First-principles data

The etch step (*Si)3Si(OH) + H2O(g) + H2O(g) → (*Si)2Si(OH)2 + *SiH + H2O(g) (H2O breaking the Si-Si back bond, with a second H2O as the proton's relay) on Si(111), with one H on each top Si atom (1.15 nm² cell) was studied in r2SCAN+rVV10, where its change Δp in the outward component of the cell's electric dipole moment from the starting surface to the activated complex equals 0.20 e Å and its change in outward dipole moment per cell after the reaction step and removal of any gaseous product, relative to the surface before the step equals 0.00 e Å.
The etch step (*N)3SiF + HF(g) → (*N)2SiF2 + *NH (HF breaking the Si-N back bond) on amorphous Si3N4 substrate covered with NH2 at 4.3 per nm² and NH at 4.3 per nm² (at the Si that starts bonded to F at 1.61, N at 1.74, N at 1.74 and N at 1.75 Å, whose 1.75 Å bond breaks, 1.16 nm² cell) was studied in r2SCAN+rVV10 (remark: its edge-sharing tetrahedra may be unusually reactive; one patch of a glass that a learned potential made; one site of one small amorphous model; the surface is metastable, as it has a lower form), where its change in the slab's outward dipole per simulation cell from the unreacted surface to the products before desorption equals -0.19 e Å.
The etch step (*O)3SiF + CHF3(g) → (*O)2SiF2 + *OCHF2 (CHF3 breaking the Si-O back bond) on a-SiO2 with 4.1 surface OH sites per nm² (at the Si that starts bonded to F at 1.58, O at 1.60, O at 1.61 and O at 1.63 Å, whose 1.63 Å bond breaks, 1.45 nm² cell) was studied in r2SCAN+rVV10 (remark: one patch of a glass that a learned potential made; one site of one small amorphous model; the reference surface relaxed to a lower form; the saddle may be that of another motion; the surface is metastable, as it has a lower form), where its change Δp in the outward component of the cell's electric dipole moment from the starting surface to the activated complex equals 0.26 e Å.
Within r2SCAN+rVV10, the etch step (*Ge)3GeH + NH3(g) → (*Ge)2GeH(NH2) + *GeH (NH3 breaking the Ge-Ge back bond) on H-covered Ge(111) with one adatom bound to each topmost Ge (1.25 nm² cell) is found to have a change Δp in the outward component of the cell's electric dipole moment from the starting surface to the activated complex of 0.24 e Å, a Hirshfeld atomic charge q(N) of the reacting atom at the TS of -0.22 e, a Hirshfeld atomic charge q(H) of the reacting atom at the TS of -0.02 e and a change in the slab's outward dipole per simulation cell from the unreacted surface to the products before desorption of 0.05 e Å.
Within r2SCAN+rVV10, the etch step (*Si)GeH3 + *Si-H → *Si + *Si + GeH4(g) (GeH4 leaving, with a neighbour's H; once the site has reacted with 2 H2) on (2×1) Si0.5Ge0.5(100) with one hydrogen atom chemisorbed on each atom of the surface dimers (at the Ge that starts bonded to H at 1.53, H at 1.53, H at 1.54 and Si at 2.39 Å, whose 2.39 Å bond breaks, 1.22 nm² cell) (remark: may include the relief of strain in an etched pit; one random arrangement of the alloy) is found to have a change in outward dipole moment per cell after the reaction step and removal of any gaseous product, relative to the surface before the step of -0.02 e Å.
The etch step *AlF + HF(g) → *AlF-F + H (on 1 N) (HF splitting its H-F bond) on AlN(0001), with three F for every four top Al atoms (at a site with one N that starts bonded to Al at 1.91, Al at 1.91, Al at 1.91 and Al at 1.91 Å, 1.00 nm² cell) was studied in r2SCAN+rVV10 (remark: the polar slab has an unscreened field; the saddle covers only a later part of the step), where its change Δp in the outward component of the cell's electric dipole moment from the starting surface to the activated complex equals 0.23 e Å.